Computed values

We ran AM05 on a B_{i}× center in Ru2CuAl3 (P4/nmm, tetragonal) (24-atom simulation cell) and found that its density of electronic states g(E) within roughly 0.4 eV on either side of the Fermi level is 0.365 states/eV per atom.
We ran LDA on MoCuAl2 (Cmmm, orthorhombic) and found that its density of electronic states g(E) within roughly 0.4 eV on either side of the Fermi level is 0.397 states/eV per atom.
When a Cu_{Zn} center in TaRh2Zn (I4/mmm, tetragonal) (substituted fraction x = 1/8) is calculated with r²SCAN, the density of electronic states g(E) within roughly 0.4 eV on either side of the Fermi level is 0.302 states/eV per atom.
We ran r2SCAN+rVV10 on a Va_{Ta}× center in TaWS4 (R3m, rhombohedral) (24-atom simulation cell) and found that its density of electronic states g(E) within roughly 0.4 eV on either side of the Fermi level is 0.281 states/eV per atom.
When Lu substituting for Sc in ScVFe4 (F-43m) (1 in 4) is calculated with mBEEF (remark: doubtful), the density of electronic states g(E) within roughly 0.4 eV on either side of the Fermi level is 0.761 states/eV per atom, the spin polarization around the Fermi energy is -44.45 %, the net spin magnetic moment per cell is 24.58 μ_B and the maximum site-projected spin moment is 2.514 μ_B.
When a Pt_{Pd} center in CaPd2NiGa4 (R-3m, rhombohedral) (substituted fraction x = 1/8) is calculated with r2SCAN+rVV10, the density of electronic states g(E) within roughly 0.4 eV on either side of the Fermi level is 0.370 states/eV per atom.
We ran TASK on Sr2AgCu3As4 (C222, orthorhombic) and found that its density of electronic states g(E) within roughly 0.4 eV on either side of the Fermi level is 0.316 states/eV per atom.
We ran PBEsol on a neutral Hf vacancy (next to 3 C and 3 N) in Hf2TaC2N (P3m1) (54-atom cell) and found that its density of electronic states g(E) within roughly 0.4 eV on either side of the Fermi level is 0.230 states/eV per atom.
When Sc7Hf2 (P-31m, trigonal) is calculated with SCAN+rVV10, the density of electronic states g(E) within roughly 0.4 eV on either side of the Fermi level is 1.514 states/eV per atom.
We ran r²SCAN on CaYAuSn (F-43m, cubic) and found that its density of electronic states g(E) within roughly 0.4 eV on either side of the Fermi level is 0.359 states/eV per atom.
When BaSrPdAg (F-43m, cubic) is calculated with rev-vdW-DF2, the density of electronic states g(E) within roughly 0.4 eV on either side of the Fermi level is 0.521 states/eV per atom.
We ran r2SCAN-L on a Se_{As} center in Sc2PAs (P4/mmm, tetragonal) (substituted fraction x = 1/8) and found that its density of electronic states g(E) within roughly 0.4 eV on either side of the Fermi level is 0.148 states/eV per atom.
When Fe2Co3Ni3 (P-4m2, tetragonal) is calculated with r2SCAN+rVV10, the density of electronic states g(E) within roughly 0.4 eV on either side of the Fermi level is 0.651 states/eV per atom, the spin polarization around the Fermi energy is -59.85 % and the maximum site-projected spin moment is 2.997 μ_B.
We ran rev-vdW-DF2 on a Mn_{Cu} center in CuAl5 (P-3m1, trigonal) (substituted fraction x = 1/4) and found that its density of electronic states g(E) within roughly 0.4 eV on either side of the Fermi level is 0.436 states/eV per atom, its spin polarization around the Fermi energy is -5.75 %, its net spin magnetic moment per cell is 2.371 μ_B and its maximum site-projected spin moment is 2.459 μ_B.
When Mn3Ir2Pt10Ga (Pmm2, orthorhombic) (dopants close together) is calculated with HSEsol, the density of electronic states g(E) within roughly 0.4 eV on either side of the Fermi level is 0.469 states/eV per atom, the spin polarization around the Fermi energy is 10.89 %, the net spin magnetic moment per cell is 14.1 μ_B and the maximum site-projected spin moment is 4.327 μ_B.
We ran r²SCAN on CsRbF4 (Cmmm, orthorhombic) and found that its density of electronic states g(E) within roughly 0.4 eV on either side of the Fermi level is 0.709 states/eV per atom, its Voigt–Reuss–Hill shear modulus is 12.83 GPa, its E_VRH is 32.24 GPa, its mixing energy relative to CsF2 and RbF2 in the I4/mmm structure is 8.160 meV/atom, its ν_VRH is 0.257 and its polycrystalline longitudinal elastic wave velocity vl is 3.100 km/s.